HSE06+D3 gives Tl3SeBr [Pnma, No. 62] a net magnetic moment μ of 0.00 μB per atom. r2SCAN gives OsIr2B2 [I4/mmm, No. 139] a net magnetic moment μ of 0.00 μB per atom. r2SCAN gives Rh2VSn [Fm-3m, No. 225] a net magnetic moment μ of 0.74 μB per atom. r2SCAN predicts that Hf2NbN3 [P-3m1, No. 164] has a net magnetic moment μ of 0.00 μB per atom. r2SCAN predicts that tribarium tungstate [Fm-3m, No. 225] has a net magnetic moment μ of 0.00 μB per atom. PBEsol gives CeTh2O6 [P-3m1, No. 164] a net magnetic moment μ of 0.00 μB per atom. r2SCAN+rVV10 gives HgSnF6 [R-3] a net magnetic moment μ of 0.00 μB per atom. r2SCAN predicts that USn3 [Pm-3m, No. 221] has a net magnetic moment μ of 0.00 μB per atom.